According to optB88-vdW, orthorhombic BiAuF<sub>4</sub> [Cmmm, #65] has a theoretical E<sub>g</sub> of 0.34 eV.